Simulation summary

Compound & Symmetry & System & Theory & Remark & Result \\
\hline
rutile SnO$_2$ & P4$_2$/mnm, no. 136 & Pt atom occupying a Sn lattice site, charge +1, spin 1/2, about D2h symmetry & DFT-HSE06 & - & net spin on all the O atoms 0.56 electrons; net spin on all the Pt atoms 0.45 electrons; net spin on all the Sn atoms -0.01 electrons \\
amorphous ternary oxide containing indium and gallium in a mole ratio of 1 to 5 & - & O atom (bonded to 2 In and 1 Ga at 1.82 to 2.13 Å), pristine, quenched model 7 & HSE06 on r²SCAN geometries & such values missed their lab check; a learned potential made the glass & quadrupole coupling C_Q of ¹⁷O 5.26 MHz \\
monoclinic ZrO$_2$ & - & Ca-Cl pair (Ca$_\text{Zr}$–Cl$_\text{O}$), lowest-energy configuration for each charge state & DD-r²SCAN & not checked against measurements & lowest principal value of the elastic dipole (positive if it expands the crystal) (charge -1, Fermi level at the valence band top) 3.7 eV; middle principal value of the elastic dipole (positive if it expands the crystal) (charge -1, Fermi level at the valence band top) 15.6 eV; highest principal value of the elastic dipole (positive if it expands the crystal) (charge -1, Fermi level at the valence band top) 31.8 eV \\
O_i near the a-HfO$_2$/a-In$_3$GaZn$_2$O$_8$ interface & - & depth 4.3 Å in a-In$_3$GaZn$_2$O$_8$ from interface 2, q = +2: 1 In and 2 O neighbours, q = -2: 3 In and 1 Zn neighbours & DFT-HSE06 & one site in one model; a metastable level; the glass itself may hold the carrier; includes a wider rearrangement of the stack; not converged with the cell's size; this method missed its lab check; includes rebonding & vertical level above valence band of amorphous In3GaZn2O8 (charge -1 to -2) 2.49 eV; relaxation energy after the vertical transition (charge -1 to -2) 1.62 eV; mass-weighted displacement ΔQ between the charge states (-1/-2) 9.2 amu^½ Å \\
amorphous ternary oxide containing indium and zinc in a mole ratio of 2 to 1 & - & Zn atom (bonded to 4 O; 3.76 Å from the defect) at interstitial H (charge -1; as H on metal; nearest metals Zn at 1.9 Å, In at 2.0 Å, Zn at 2.1 Å, Zn at 2.8 Å and In at 3.3 Å) & DFT-r2SCAN & such values missed their lab check; a learned potential made the glass; usually not the lowest form at this charge & quadrupole coupling C_Q of ⁶⁷Zn 12.6 MHz; field-gradient asymmetry η 0.48 \\
solid Al(hmds)2(C7H13N)H (C7H13N has SMILES C1CN2CCC1CC2) & - & P$\bar{1}$ molecular solid, 2 f.u. in each primitive cell, hypothetical packing borrowed from the analogous gallium compound & r²SCAN-D4//rev-vdW-DF2 & the same calculation in rev-vdW-DF2 missed its lab check on differences between like compounds; melting and decomposition are ignored; this method overstates metal-organics' vapor pressures, on average over tenfold & log10 of the vapor pressure in Pa (25 °C) -5.3; log10 of the vapor pressure in Pa (200 °C) 2.9; log10 of the vapor pressure in Pa (250 °C) 4.2; log10 of the vapor pressure in Pa (300 °C) 5.3; sublimation temperature at a vapor pressure of 1 Torr 449 K \\
a-SiO$_2$ with a free-OH surface coverage of 1.4 groups/nm² & - & etch step (*O)2SiF2 + Cl2(g) → (*O)SiClF2 + *OCl (Cl2 breaking the Si-O back bond; once the site has reacted with 1 HF), site: Si, initial bonds: F 1.58 Å, F 1.58 Å, O 1.59 Å, O 1.61 Å, bond broken: 1.61 Å, cell area: 1.45 nm² & RPBE//r²SCAN+rVV10 & not checked against measurements; one patch of a glass that a learned potential made; one site of one small amorphous model; the surface is metastable, as it has a lower form & adsorption energy before reaction (negative if bound) 0.20 eV \\
rhombohedral BaTiO$_3$ & - & Rh atom occupying a Ti lattice site & DFT-r2SCAN & - & Bader charge of the Rh atom (defect charge +2) 1.95 e; Bader charge of the Rh atom (defect charge +1) 1.80 e; Bader charge of the Rh atom (defect charge 0) 1.62 e; Bader charge of the Rh atom (defect charge -1) 1.40 e; Bader charge of the Rh atom (defect charge -2) 1.14 e \\
reaction Mo(N(CH3)2)4* → Mo(N(CH3)2)3* + N(CH3)2* on Si-terminated tetragonal MoSi2(112) precovered with 4.8 I per nm² & - & 1.65 nm² surface supercell & harmonic transition-state theory on rev-vdW-DF2 & this method missed its lab check on clean surfaces' barriers; includes a transfer of charge that depends on the cell, and is probably overstated; the surface itself rearranges; the layer rearranges into a higher form than its reference, and a lower one may exist; only an estimate, as no saddle converged; may be too fast, as any rise to the separated fragments isn't counted & log10 of the forward rate constant in s⁻¹ (200 °C) -4.4; log10 of the forward rate constant in s⁻¹ (300 °C) -1.8; log10 of the forward rate constant in s⁻¹ (400 °C) -0.1 \\
Si–N bond cleavage in SiF$_3$-N(CH$_3$)SiH$_3$ (a cluster model of SiCN) by F⁻ in aqueous solution & - & 3 additional explicit water molecules, 1 M etchant, associative mechanism & ωB97M-V/SMD//B3LYP-D4 & this method missed its lab check & Gibbs energy of the reactant complex relative to the separated reactants (25 °C) 34.9 kJ/mol; Gibbs energy of the first intermediate relative to the separated reactants (adduct, 25 °C) -21.7 kJ/mol; Gibbs energy of the second transition state relative to the separated reactants (Si-O forms, 25 °C) 8.5 kJ/mol; Gibbs energy of the second intermediate relative to the separated reactants (adduct, 25 °C) 3.8 kJ/mol; Gibbs energy of the third transition state relative to the separated reactants (2 H transfers, 25 °C) 14.7 kJ/mol; Gibbs energy of the third intermediate relative to the separated reactants (adduct, 25 °C) -56.9 kJ/mol \\
SiO$_2$/GaN structure with polar interfaces & - & Si atom (bonded to 4 O at 1.58 to 1.69 Å; 2.3 Å from the defect's centre; 2.4 Å into the amorphous SiO2 from the interface at the N face (000-1) of GaN) at interstitial H (charge +1; 3.4 Å into the amorphous SiO2 from the interface at the N face (000-1) of GaN) in a stack & DFT-HSE06 & one small model of the interface & intrinsic-atomic-orbital (IAO) charge of Si (ground state) 1.80 e \\
bare Ge(100), with buckled dimers (p(2×2)) & - & C atom (bonded to 3 H and C) of intact adsorbed BuSH, coverage 0.78 per nm² & r²SCAN ΔSCF on r²SCAN+rVV10 geometries & its lab check passed, but had no case like this & core-level C 1s binding energy (from the vacuum level of the adsorbate-free surface, calibrated to one measured line) 289.61 eV \\